Calculated properties

compound & space group & system & theory & remark & result \\
\hline
monoclinic ZrO2 & P21/c & interstitial Ti & HSE06 & - & shortest Ti–O separation, defect charge -2 2.04 Å \\
an isolated pair of neutral O and Tl atoms & - & lowest electronic state found, classical scattering by the repulsive part of the potential, by centre-of-mass energy & scalar-relativistic ωB97M-V & not checked against measurements & transport cross section at 100 eV 3.25 Å²; transport cross section at 300 eV 1.97 Å²; transport cross section at 1000 eV 1.01 Å²; transport cross section at 3000 eV 0.488 Å² \\
surface reaction Mo(CH$_2$CHCH$_2$)(ads) + O(ads) → Mo(ads) + CH$_2$CH(CH$_2$)O(ads) on Mo(110) & - & - & r²SCAN+rVV10//rev-vdW-DF2 & the same calculation in rev-vdW-DF2 missed its lab check; only an estimate, as no saddle converged & activation energy relative to the separately adsorbed reactants 2.08 eV \\
low-density a-InGaZnO$_4$ model with ρ = 5.53 g·cm⁻³ & - & Zn atom (with a share of the trapped electrons; neighbours O at 2.01, 2.01 and 2.06 Å; nearest metal Ga at 2.51 Å; 1.76 Å from the defect) at an O vacancy (charge 0; the missing O was bonded to 1 In, 2 Ga and 1 Zn; nearest metals Ga at 1.7 Å, Zn at 1.8 Å, In at 2.4 Å, Ga at 2.5 Å and Ga at 3.4 Å) & r²SCAN ΔSCF & not checked against measurements; a learned potential made the glass & XPS chemical shift ΔE$_b$ of the Zn 2p level relative to its mean in the defect-free film -0.16 eV \\
gas-phase dissociative ionization e⁻ + SnCl4(NHMe2) → SnCl3(NHMe2) + Cl⁺ + 2 e⁻ & - & - & PBE0-D3(BJ)//ωB97X-D3(BJ) & not checked against measurements & thermochemical threshold at 0 K 16.26 eV \\
1T-HfS$_2$ monolayer, free-standing, with one top-side S point vacancy and one Ir atom & - & - & HSE06+rVV10 on r²SCAN+rVV10 geometries & the same calculation in r2SCAN+rVV10 missed its lab check & E$_b$ at the lowest-energy site, relative to the free atom (positive = bound) 6.49 eV; energy of the transition state for crossing the sheet, with the free atom as zero -4.77 eV; ΔE$_{min}$ (ref. adatom on pristine sheet) -1.71 eV; ΔE$_{TS}$ for passing through the sheet (ref. adatom on pristine sheet) 0.01 eV \\
H-transfer step from adsorbed COOH to the Ru(0001) surface, COOH* → CO$_2$* + H* & - & - & rev-vdW-DF2 & this method missed its lab check & forward barrier E$_a$,fwd, referenced to the adsorbed reactant 0.95 eV \\
clean Cu(111) & - & Si atom (in C3H7Cl2Si; bonded to C and 2 Cl, and to 2 Cu of the surface) of reacted Si(nPr)Cl3 (split into C3H7Cl2Si (on Cu) and Cl (on Cu)), at a coverage of 1.14/nm² & r²SCAN ΔSCF on r²SCAN+rVV10 geometries & its lab check passed, but had no case like this; other products may be lower & Si 2p3/2 core-level binding energy (CLBE, Fermi-level reference, aligned to one measured peak) 100.88 eV \\
elemental silicon-I & - & gold on a lattice site next to nitrogen on a lattice site, charge -1, spin 1/2, about Cs symmetry, nucleus: Au with 3 Si at 2.36 to 2.38 Å, part of the defect and with the most spin & HSE06 & transition-metal guests' couplings missed their lab check; the orbital term is left out, and may be large & A(¹⁹⁷Au) principal value (smallest in magnitude) -4.17 MHz; intermediate-magnitude principal value of the ¹⁹⁷Au hyperfine tensor -59.8 MHz; ¹⁹⁷Au principal hyperfine coupling constant of largest magnitude -71.4 MHz; core-polarization part of the isotropic ¹⁹⁷Au hyperfine coupling -6.71 MHz \\
borophosphosilicate glass (BPSG) with 3 B and 2 P atoms per 14 Si atoms (Si$_{28}$B$_6$P$_4$O$_{75}$ cell) & - & reaction B-O + HCl → B-Cl + H-O of one molecule with one B-O bond, one typical 1.38 Å bond, attacked B coordination: 3 O, leaving O coordination: 1 B + 1 P, angle at leaving O: 142°, molecule adjacent, before reaction & r²SCAN+rVV10 & the glass is a bond-switching model & net Bader charge of the boron atom under attack 2.43 e; Bader charge on the leaving O atom -1.59 e; AIM charge on the chlorine atom from the reactant molecule -0.35 e; transferred-H Bader charge 0.34 e \\
the gas-phase ion-pair formation e⁻ + SiO2 → SiO⁺ + O⁻ + e⁻ & - & - & B2GP-PLYP-D3(BJ)//ωB97X-D3(BJ) & not checked against measurements & thermochemical threshold at 0 K 14.60 eV \\
a-SiO$_2$ (4.1 OH/nm²) & - & reaction Ru(acac)2(CO)2 → Ru(acac)2(CO)* + CO (Ru(acac)2(CO)2 = bis(acetylacetonato)dicarbonylruthenium) at a full inhibitor layer of acetic acid (bound by AcOH + OH* → C2H3O2* + H2O; 3.4 per nm²), cell footprint 1.45 nm² & ωB97M-V//r²SCAN+rVV10 & not checked against measurements; one patch of a glass that a learned potential made; the slab has a lower form & reaction energy before product desorption, relative to the separated reactants 0.33 eV \\